DFT results

crystal & method & remark & result \\
\hline
Pm-3m ScAl3(111) on P-3m1 NiTe2(0001) & r²SCAN+rVV10 & - & ideal work of separation 1.24 J/m2; minimum interfacial distance 2.75 Å; contact potential difference -0.32 eV \\
Pd(111) on PtSi(011) (MnP type) & r²SCAN+rVV10 & this method failed its lab check & ideal work of separation 3.63 J/m2; work of adhesion Wad (at most 2γ_metal) 3.63 J/m2; Young contact angle θY 23 degrees \\
P63/mmc V2GaC(0001) on P63/mmc Ti3Al(0001) & r²SCAN+rVV10 & - & ideal work of separation 5.23 J/m2; minimum interfacial distance 2.74 Å; contact potential difference 0.55 eV \\
film of TaN(100) (Fm3̄m) on Bi(0001) (R3̄m) & r²SCAN+rVV10 & - & ideal work of separation 0.84 J/m2; minimum interfacial distance 2.93 Å; contact potential difference -1.06 eV \\
Pnnm FeSe2(010) on I4/mmm Li2CN2(101) & r²SCAN+rVV10 & - & ideal work of separation 0.52 J/m2; minimum interfacial distance 2.39 Å; interface dipole barrier 1.64 eV \\
film of CaCN₂(112̄0) (R3̄m) on AgInSe₂(101) (I4̄2d) & r²SCAN+rVV10 & - & ideal work of separation 0.81 J/m2; minimum interfacial distance 2.25 Å; interface dipole barrier -1.88 eV \\
film of W₂B(001) (I4/mcm) on BaB₂Se₆(001) (Cmce) & r²SCAN+rVV10 & this method failed a lab check: work of separation & ideal work of separation 2.72 J/m2 \\
Ni(001) on HfGeO₄(112) (scheelite type) & r²SCAN+rVV10 & this method failed a lab check: a work of adhesion's change between two substrates & ideal work of separation 2.08 J/m2; work of adhesion Wad (at most 2γ_metal) 2.08 J/m2; Young contact angle θY 107 degrees \\
film of Sr₂Ta₂O₇(010) (Cmcm) on NaTlO₂(101̄4) (R3̄m) & r²SCAN+rVV10 & - & ideal work of separation 0.67 J/m2; minimum interfacial distance 2.53 Å; interface dipole barrier 0.48 eV \\
W(110) on La₂SiO₅(100) (X1 oxyorthosilicate type) & r²SCAN+rVV10 & this method failed a lab check: a work of adhesion's change between two substrates & ideal work of separation 1.39 J/m2; work of adhesion Wad (at most 2γ_metal) 1.39 J/m2; Young contact angle θY 130 degrees \\
film of NbRuSb(110) (F4̄3m) on MnO₂(110) (P4₂/mnm) & r²SCAN+rVV10 & - & ideal work of separation 3.06 J/m2; minimum interfacial distance 1.87 Å; interface dipole barrier -2.96 eV \\
film of ZnAl₂Se₄(100) (I4̄) on Ba₃As₂O₈(011̄5) (R3̄m) & r²SCAN+rVV10 & - & ideal work of separation 0.47 J/m2; minimum interfacial distance 1.79 Å; interface dipole barrier 0.73 eV \\